Simulation summary

compound & symmetry & method & result \\
\hline
Ag2CdGeS4 & Pmn21 & DFT (r2SCAN) & thermal-expansion term (dE_g/dT)_TE at 300 K -0.03 meV/K; thermal-expansion term of the zero-point band-gap renormalisation -12 meV; thermal expansion contribution to the band gap renormalization at 300 K (including zero-point expansion) -12 meV \\
MgZn7O8 & Cm & DFT (r2SCAN) & electron-phonon contribution to the band gap temperature coefficient at 300 K (fixed lattice) -0.34 meV/K; band gap ZPR at fixed lattice parameters -248 meV; electron-phonon renormalization of the band gap at 300 K (fixed lattice) -301 meV \\
Cu₃GaAl₂Se₆ & No. 5 & DFT (r2SCAN) & electron-phonon contribution to the band gap temperature coefficient at 300 K (fixed lattice) -0.16 meV/K; band gap ZPR at fixed lattice parameters -44 meV; electron-phonon renormalization of the band gap at 300 K (fixed lattice) -75 meV \\
BaYCuTe₃ & No. 63 & DFT (r2SCAN) & dE_g/dT at 300 K 0.01 meV/K; zero-point motion correction to the bandgap -33 meV; Eg(300 K) − Eg(static lattice) -25 meV; band gap shift ΔEg at 300 K relative to 0 K 8 meV; average high-frequency dielectric constant ε∞ 8.10 \\
BiInSe₂ & No. 160 & DFT (r2SCAN) & electron-phonon contribution to the band gap temperature coefficient at 300 K (fixed lattice) -0.21 meV/K; band gap ZPR at fixed lattice parameters -32 meV; electron-phonon renormalization of the band gap at 300 K (fixed lattice) -83 meV \\
Sr₆TiO₈ & No. 225 & DFT (r2SCAN) & electron-phonon contribution to the band gap temperature coefficient at 300 K (fixed lattice) -0.88 meV/K; band gap ZPR at fixed lattice parameters -578 meV; electron-phonon renormalization of the band gap at 300 K (fixed lattice) -697 meV \\
Li7VN4 & P42/nmc & DFT (r2SCAN) & electron-phonon contribution to the band gap temperature coefficient at 300 K (fixed lattice) -0.26 meV/K; band gap ZPR at fixed lattice parameters -358 meV; electron-phonon renormalization of the band gap at 300 K (fixed lattice) -390 meV \\
TcP3 & Pnma & DFT (r2SCAN) & thermal-expansion term (dE_g/dT)_TE at 300 K 0.01 meV/K; thermal-expansion term of the zero-point band-gap renormalisation 3 meV; thermal expansion contribution to the band gap renormalization at 300 K (including zero-point expansion) 5 meV \\
scheelite-type yttrium orthovanadate & - & DFT (r2SCAN) & dE_g/dT at 300 K -0.77 meV/K; zero-point motion correction to the bandgap -617 meV; Eg(300 K) − Eg(static lattice) -731 meV; band gap shift ΔEg at 300 K relative to 0 K -114 meV; average high-frequency dielectric constant ε∞ 4.60 \\
MgZn₂Te₃ & No. 9 & DFT (r2SCAN) & thermal-expansion term (dE_g/dT)_TE at 300 K -0.12 meV/K; thermal-expansion term of the zero-point band-gap renormalisation -21 meV; thermal expansion contribution to the band gap renormalization at 300 K (including zero-point expansion) -44 meV \\
BaBi₂O₆ & No. 162 & DFT (r2SCAN) & electron-phonon contribution to the band gap temperature coefficient at 300 K (fixed lattice) -0.91 meV/K; band gap ZPR at fixed lattice parameters -379 meV; electron-phonon renormalization of the band gap at 300 K (fixed lattice) -552 meV \\
Ge4SeS3 & P-1 & DFT (r2SCAN) & electron-phonon contribution to the band gap temperature coefficient at 300 K (fixed lattice) -0.24 meV/K; band gap ZPR at fixed lattice parameters -66 meV; electron-phonon renormalization of the band gap at 300 K (fixed lattice) -110 meV \\